{"formula": "Mo4P3", "sg": "Pnma", "measured": "band gap = 0 eV (a metal, no gap)", "xc": "r2SCAN", "calculated bandgap [eV]": 0.00}
{"formula": "KCe(SO4)2", "sg": "P-1", "xc": "HSE06", "calculated bandgap [eV]": 4.81}
{"formula": "BaPt(AsO4)2", "sg": "C2/m", "xc": "HSE06", "calculated bandgap [eV]": 3.34}
{"formula": "PtCu4Au", "sg": "Immm", "xc": "r2SCAN", "calculated bandgap [eV]": 0.00}